We ran transition-state theory on r2SCAN+rVV10 on a single Pd adatom at a B step (with a triangular microfacet) of Ir(111) (remark: this method missed its lab check on barriers) and found that its Γ_edge per path for hops along the step foot at 25 °C is 17 s⁻¹, its Γ_edge per path for hops along the step foot at 100 °C is 2700 s⁻¹, its Γ_edge per path for hops along the step foot at 250 °C is 910000 s⁻¹ and its Γ_edge per path for hops along the step foot at 400 °C is 2.3e+07 s⁻¹.
When the band of the skeletal bend at CH bonded to two C and Co (the higher in wavenumber of 2 such; 2 modes per cell) at the reacting site after the step aniline → NHPh* + H* (aniline dissociates at a bond to H) on uncovered (0001) face of cobalt (0.8 nm² cell) is calculated with rev-vdW-DF2 (remark: such values missed their lab check in r2SCAN+rVV10; the product may have lower forms), the intensity-weighted harmonic frequency ΣI_iω_i/ΣI_i is 550 cm⁻¹.
When monoclinic (P21/c) ZrO2 with Ca on 6.25% of the cation sites and Nb on 12.5% of the cation sites (stress-free, one quasi-random Zr26Nb4Ca2O64 cell) is calculated with r2SCAN+rVV10, the CN_eff(O) is 3.3 and the average bond distance of O to its bonded neighbors is 2.128 Å.
When an N atom (bonded to 2 C and Si, and to Ga of the surface) of intact adsorbed SiH(NMe2)3 on bare GaAs (110) substrate (coverage 0.74 per nm²) is calculated with r2SCAN ΔSCF on r2SCAN+rVV10 geometries (remark: its lab check passed, but had no case like this), the N 1s BE (vs. E_vac of the adsorbate-free surface, one-point calibration to experiment) is 404.35 eV.
When the reaction Mg-O + H2 → Mg-H + H-O of one molecule with one Mg-O bond in amorphous MgSiO3 (mean over 3 typical bonds) is calculated with r2SCAN+rVV10 (remark: barely checked against measurements; a learned potential made the glass; probably about 0.2 eV too low, to judge by coupled cluster on molecules; the search is unsure in glasses with a metal; many such bonds gave no path; at some sites the attacked bond doesn't fully break; at some sites a higher saddle may lie on the way), the barrier height ΔE‡ relative to the infinitely separated molecule and glass is 2.26 eV.
We ran rev-vdW-DF2 on *Hf(NH)Br3 + *H → *Hf(NH)Br2 + *HBr on the mixed Hf/N-terminated HfN(100) surface (remark: this method missed its lab check; close to its periodic image, so may depend on the cell's size; freeing the products takes more than this barrier; the path's real top is probably higher; probably too high; only an estimate, as no saddle converged; a reactant or product has no intact minimum) and found that its ΔE‡ from the separately adsorbed reactants is 2.88 eV.
We ran transition-state theory on PBEsol on a single Bi adatom on Si(100)-(2×1), with one H on each dimer atom (remark: the same calculation in r2SCAN+rVV10 missed its lab check on barriers; the prefactor is assumed, and may be tenfold off) and found that its hopping rate per path in the easiest direction at 25 °C is 2.1e-14 s⁻¹, its hopping rate per path in the easiest direction at 100 °C is 5.5e-09 s⁻¹, its hopping rate per path in the easiest direction at 250 °C is 0.0089 s⁻¹ and its hopping rate per path in the easiest direction at 400 °C is 26 s⁻¹.
We ran HSE06 on r2SCAN geometries on an In atom (bonded to 5 O; to 6 O without the defect; 3.68 Å from the defect) at an O vacancy with one H 3.7 Å away (charge -1; as H on metal; the missing O was bonded to 1 In and 2 Ga; the metals nearest to the vacant site are In at 1.5 Å, In at 2.0 Å, In at 2.4 Å, In at 3.3 Å and Ga at 3.3 Å) in non-crystalline In-Ga oxide of metal composition In:Ga = 1:1 (remark: such values missed their lab check, which had only other elements; a learned potential made the glass; it may ionize in a larger cell; metals trap two of the electrons, and in HSE06 such forms are almost never as stable as charge +1) and found that its ¹¹⁵In NQCC (C_Q) is 287 MHz.